{"formula": "bixbyite indium(III) oxide", "case": "Os_In, indium site having 6 oxygen neighbours, mean distance 2.18 Å, excess of spin-up over spin-down worth 2 μB at charge +3 and 3 μB at charge +2, charge +3 relaxed to a metastable form", "xc": "HISS", "remark": "such values missed their lab check", "energy released on relaxing charge state +3 from the equilibrium geometry of charge state +2 to its own [eV]": 0.93, "Huang–Rhys factor in charge state +3, starting from the geometry of charge state +2": 21, "effective phonon energy at charge +3, +3/+2 configuration coordinate [meV]": 39, "energy released on relaxing charge state +2 from the equilibrium geometry of charge state +3 to its own [eV]": 1.03, "Huang–Rhys factor in charge state +2, starting from the geometry of charge state +3": 24, "effective phonon energy at charge +2, +3/+2 configuration coordinate [meV]": 39}
{"formula": "a-In–Ga–Zn–O with cation ratio In:Ga:Zn = 3:2:1", "case": "O atom (of those within 4 Å) whose 1s level changes most at an O vacancy (charge 0)", "xc": "LAK on r2SCAN geometries", "remark": "such values missed their lab check; a learned potential made the glass; some sites may ionize in a larger cell; some sites aren't minima in HSE06; some sites include a lasting rearrangement of the glass", "mean abs(C_Q) of ¹⁷O over 32 sites [MHz]": 3.86, "smallest absolute ¹⁷O NQCC (C_Q) of 32 oxygen sites [MHz]": 1.93, "maximum absolute nuclear quadrupole coupling constant C_Q of oxygen-17 among 32 sites [MHz]": 5.45, "¹⁷O NQCC (C_Q) magnitude scatter (1σ, N = 32 sites) [MHz]": 1.12, "mean magnitude of the ¹⁷O quadrupolar coupling constant C_Q over the 7 sites coordinated by 2 In and 1 Ga [MHz]": 4.21, "mean magnitude of the nuclear quadrupole coupling constant C_Q of ¹⁷O over the 3 sites bonded to 3 In [MHz]": 4.89}
{"formula": "reaction of adsorbed MoF₆ with adsorbed BH₂ to form adsorbed MoF₅ and BH₂F on Mo(111)", "xc": "RPBE//rev-vdW-DF2", "remark": "this method puts whole depositions too far uphill", "ΔEr (each adsorbed species calculated separately) [eV]": -0.91}
{"formula": "substitutional thorium impurity at the Σ5 (210)[001] symmetric tilt grain boundary in face-centered cubic iridium", "case": "1 Th atom per 0.17 nm² of GB, loaded normal to the GB at 0 K, lateral dimensions fixed, 30-site bicrystal, minimum width 3.9 Å, GB spacing 13 Å, strain relative to the clean bicrystal length, tension positive", "xc": "RPBE", "normal stress σ at a strain of 21% [GPa]": 19.9}
{"formula": "EtSH adsorbed on α-quartz SiO2(10-10) with 7.6 vicinal silanols per nm²", "case": "coverage 0.76 per nm², intact", "xc": "r2SCAN+rVV10", "shortest hydrogen bond donated by surface O-H groups, H···S distance [angstrom]": 2.13}
{"formula": "interstitial H in amorphous In-Ga-Sn oxide (In:Ga:Sn = 4:1:1)", "case": "155-atom sample no. 3", "xc": "HSE06", "remark": "a learned potential made the glass; the activation energy is too high, to judge by measurements on In-Ga-Zn oxides; the highest saddle's energy is only estimated", "long-range diffusion barrier relative to the most stable site, q = +1 [eV]": 1.31}
{"formula": "Ru2Al3", "sg": "I4/mmm", "case": "Pt on Ru's site, rich limits set by the pure elements or spontaneous vacancies, ignoring other compounds", "xc": "PBEsol on r2SCAN geometries", "remark": "not checked against measurements", "heat of solution of bulk platinum at the Ru-rich limit [eV]": -0.96, "heat of solution of bulk platinum at the Al-rich limit [eV]": -2.63}
{"formula": "indium phosphide (InP)", "case": "Be_In, charge -1, Td symmetry, local vibrational mode: the highest of 2, 3-fold degenerate", "xc": "RPBE at r2SCAN's lattice", "harmonic wavenumber for a supercell of 64 lattice sites with single-k-point sampling [1/cm]": 468}
{"formula": "single-layer SnS-type PbGeSe₂ with upper Ge/Se and lower Pb/Se atoms", "case": "optimized from a polar starting geometry", "xc": "r2SCAN+rVV10", "remark": "not checked against measurements; another form is lower than the polar one", "E_VBM referred to the vacuum level above, on the Γ–X path at 0.83 of its length from Γ [eV]": -5.212, "CBM at Y vs. vacuum (top surface) [eV]": -3.955}
{"formula": "amorphous InZnO_x (In/Zn = 1/3)", "case": "O atom (bonded to 2 In and 2 Zn; 3.17 Å from the defect) at an O vacancy (charge +2; the missing O was bonded to 2 In and 2 Zn; nearest metals In at 2.4 Å, In at 2.5 Å, Zn at 2.5 Å, Zn at 2.9 Å and Zn at 2.9 Å)", "xc": "r2SCAN", "remark": "such values missed their lab check; a learned potential made the glass", "¹⁷O NMR quadrupolar coupling parameter C_Q [MHz]": 2.17, "asymmetry ηQ of the quadrupole coupling tensor": 0.68}
{"formula": "hydroxylated hexagonal La2O3(0001), with 10.0 OH per nm²", "case": "O atom (in C4H13HfN2O; bonded to H and Hf; accepting an H bond from O) of the adsorbed product of the step O-Hf(NMe2)3* + H2O → O-Hf(NMe2)2(OH)* + HNMe2 (earlier: Hf(NMe2)4 binds at O-H and loses NMe2 as HNMe2), coverage 0.83 per nm²", "xc": "r2SCAN ΔSCF on r2SCAN+rVV10 geometries", "remark": "its lab check passed, but had no case like this; one of several forms of this termination; the surface is metastable, as it has a lower form; the substrate's O line converged slowly; the product may have lower forms; a little less sure, as it converged slowly", "ΔBE(O 1s) vs. the substrate peak [eV]": 2.29, "O 1s XPS shift due to final-state effects, measured from the substrate's own peak [eV]": 1.75}
{"formula": "HfB2", "sg": "P6/mmm", "case": "C migration by the interstitial mechanism, in the slowest direction, along [001]", "xc": "r2SCAN + harmonic transition-state theory", "remark": "not checked against measurements; most of the impurity would be trapped at vacancies, so a measured diffusivity would be lower", "log₁₀ D (D in m²/s) at 100 °C": -35.3, "log₁₀ D (D in m²/s) at 400 °C": -22.1, "log₁₀ D (D in m²/s) at 800 °C": -16.0, "apparent activation energy of the diffusion coefficient at 400 °C [eV]": 2.18, "log₁₀[D₀/(m² s⁻¹)] at 400 °C": -5.8}